Computed values

Within r2SCAN+rVV10, Ba$_6$SbSe$_4$ (Cmcm) is found to have a DOS(E$_F$) (with SOC) of 0.12 per eV per atom.
Within DFT-r2SCAN, Ir$_3$PtB$_3$ (R$\bar{3}$) is found to have an average imaginary part of the interband relative permittivity (800–2500 nm) of 50.
PaSe$_2$S (P2$_1$/m) was studied in r2SCAN+rVV10, where its cell volume per atom equals 24.4 Å^3/atom.
Within DFT-r2SCAN, Cs$_2$NaGa$_3$F$_{12}$ (R$\bar{3}$m) is found to have a Ga–F nearest-neighbor distance of 1.83 angstrom, a Na–F nearest-neighbor distance of 2.27 angstrom and a Cs–F nearest-neighbor distance of 3.07 angstrom.
Within DFT-r2SCAN, Ba$_8$Pt$_2$Ag$_3$ (C2/m) is found to have an E$_f$ of -0.40 eV per atom.
Within r2SCAN+U, MnVO$_3$ (Cmcm) is found to have a cell volume per atom of 14.8 Å^3/atom.
Cu$_3$ZnSi (R$\bar{3}$m) was studied in DFT-r2SCAN, where its E$_f$ equals -0.01 eV per atom.
C$_{10}$H$_4$Cl$_5$NO$_2$S (P$\bar{1}$) was studied in r2SCAN+rVV10, where its m$_e$* at 8° from b equals 5.3 mₑ, its electron effective mass along a direction 8° from the reciprocal axis c* equals 20 mₑ and its effective electron mass along a* equals 48 mₑ.
Ta2Mo13 (P-1) was studied in DFT-r2SCAN, where its plasma frequency equals 6.46 eV, its √⟨v_F²⟩ equals 7.39 ×10⁵ m/s, its ρ$_0$ × λ equals 9.28 ×10⁻¹⁶ Ω m², its lowest plasma frequency ω$_p$ equals 6.11 eV, its max. plasma freq. equals 6.67 eV and its resistivity–mean free path product along the best axis equals 8.89 ×10⁻¹⁶ Ω m².
Within DFT-r2SCAN, Ac$_2$CuOsO$_8$ (P$\bar{1}$) is found to have a net spin moment of 0.00 Bohr magnetons per atom.
Within DFT-r2SCAN, Sc$_3$Ni$_4$As$_4$ (Immm) is found to have a number of electrons in occupied 4p states per As atom of 3.9 and a DOS-weighted average of E − E$_F$ over occupied As 4p states of -4.64 eV.
Within DFT-r2SCAN, Ruddlesden–Popper Sr$_2$FeO$_3$F is found to have an avg. spin mag. moment per Fe (own + induced) of 4.69 μ_B.
D019 Ti$_3$In was studied in DFT-r2SCAN, where its Ti 3d partial density of states at the Fermi level per eV per Ti atom equals 0.82, its In 5s partial density of states at the Fermi level per eV per In atom equals 0.007 and its In 5p partial density of states at the Fermi level per eV per In atom equals 0.11.
Within DFT-r2SCAN, Ca$_2$YBiO$_6$ (R3) is found to have a K/G of 2.06, a longitudinal sound velocity v$_L$ of 6.19 km s⁻¹, a shear wave velocity of 3.36 km s⁻¹, an average sound velocity of 3.75 km s⁻¹, a Debye temperature θ$_D$ of 461 K and a glass limit of κ$_{lat}$ of 1.2 W m-1 K-1.
ErPdAl (Pnma) was studied in DFT-r2SCAN, where its absorptive part of the interband relative permittivity at 3 eV equals 8.6 and its absorptive part of the interband relative permittivity at 5 eV equals 6.9.
Within DFT-r2SCAN, CoRh$_3$Ir$_4$ (C2/m) is found to have a Co spin moment magnitude (with SOC) of 2.07 μ_B.
ZrAu$_6$Zn$_5$ (Cmmm) was studied in DFT-r2SCAN, where its mean Zr Bader volume equals 13.0 Å^3, its mean Au Bader volume equals 20.9 Å^3 and its mean Zn Bader volume equals 11.9 Å^3.
Fe3Zn4 (P63/m) was studied in DFT-r2SCAN, where its maximum local spin magnetic moment μ$_{spin}$ within a sphere equals 2.75 μ_B.
Sr$_2$Ru$_2$As$_2$N (C2/m) was studied in DFT-r2SCAN, where its real part of the relative permittivity at 633 nm equals 1.2 and its ε″(633 nm) equals 12.
Within r2SCAN+U, LiTl2PuBr6 (P21/c) is found to have a net spin moment of 0.50 Bohr magnetons per atom.
Within DFT-r2SCAN, Ba$_2$Ag$_3$Sn$_6$ (P$\bar{6}$2m) is found to have a number of electrons in occupied 5p states per Sn atom of 2.9 and a DOS-weighted average of E − E$_F$ over occupied Sn 5p states of -2.78 eV.
Within DFT-r2SCAN, MgAg12Al6 (R-3) is found to have an E$_f$ of -0.05 eV per atom.
Within DFT-r2SCAN, Sr2AgSi (P21/m) is found to have an unscreened Drude plasma frequency ħω_p of 2.33 eV, a lowest of the three principal unscreened plasma energies of 1.54 eV, a first (lowest) plasmon energy of 10.85 eV, a Q$_{LSP}$ (−ε′/ε″) at 633 nm of 0.21, an α$_s$ (opaque sample) of 53 % and a visible light transmittance of a 10 nm film of 41 %.
Cs$_4$TlBr$_5$ (I4) was studied in DFT-HSE06, where its calculated E$_{gap}$ equals 4.75 eV.
Sc$_3$VO (P4/mmm) was studied in DFT-r2SCAN, where its real part of the relative permittivity at 633 nm equals 3.4 and its ε″(633 nm) equals 15.
Within DFT-r2SCAN, SrPt$_2$SnSi (P4/nmm) is found to have a zz component of the Sr electric-field-gradient tensor in its principal axis system of 3.32 ×10²¹ V/m², a Sr quadrupolar asymmetry parameter η$_Q$ of 0.00, an absolute value of eQV_zz/h at the strontium nucleus of 24.5 MHz, a highest ν$_{NQR}$(Sr) of 4.08 MHz, a zz component of the Sn electric-field-gradient tensor in its principal axis system of -13.9 ×10²¹ V/m² and a Sn quadrupolar asymmetry parameter η$_Q$ of 0.00.
WRu4Al3 (I4/mmm) was studied in DFT-r2SCAN, where its unscreened Drude plasma frequency ħω_p equals 4.04 eV, its lowest of the three principal unscreened plasma energies equals 3.45 eV, its α$_s$ (opaque sample) equals 50 %, its visible light transmittance of a 10 nm film equals 19 %, its width of the photon-energy range with hyperbolic dispersion equals 0.00 eV and its average imaginary part of the interband relative permittivity (800–2500 nm) equals 10.
Within DFT-r2SCAN, V3C (Pnma) is found to have a bulk resistivity times mean free path along the axis where the product is largest of 24.2 ×10⁻¹⁶ Ω m².
La2Ni3Sb4 (P-4m2) was studied in DFT-r2SCAN, where its number of electrons in occupied 5s states per Sb atom equals 1.6, its DOS-weighted average of E − E$_F$ over occupied Sb 5s states equals -9.96 eV, its number of electrons in occupied 5p states per Sb atom equals 3.5 and its DOS-weighted average of E − E$_F$ over occupied Sb 5p states equals -3.48 eV.
Within DFT-r2SCAN, Pt$_2$HfIn (P6$_3$/mmc) (remark: metallic, and in good metals electrons carry most of the heat) is found to have a K/G of 3.73, a longitudinal sound velocity v$_L$ of 4.04 km s⁻¹, a shear wave velocity of 1.79 km s⁻¹, an average sound velocity of 2.03 km s⁻¹, a Debye temperature θ$_D$ of 228 K and a glass limit of κ$_{lat}$ of 0.61 W m-1 K-1.
BaCu(TeO$_3$)$_2$ (C2/c) was studied in r2SCAN+U, where its paramagnetic Curie temperature θ$_p$ equals -12 K.
Na$_2$LiNi$_3$O$_6$ (P$\bar{1}$) was studied in r2SCAN+U, where its valence-band hole effective mass at an angle of 13° to a equals 1.4 mₑ, its m*$_h$ (7° off [01$\bar{1}$]) equals 3.7 mₑ and its m*$_h$ (4° off [1$\bar{1}$$\bar{1}$]) equals 8.1 mₑ.